When substitutional Sb at a Si dangling-bond site back-bonded to three N atoms near the SiO₂/Si₃N₄ interface (depth in a-Si₃N₄ = 6.8 Å, relative to interface 1) is calculated with HISS (remark: one site in one model; a metastable level in HSE06; the same calculation in HSE06 missed its lab check), the transition level above valence band of amorphous Si3N4 (0/-1) is 3.61 eV.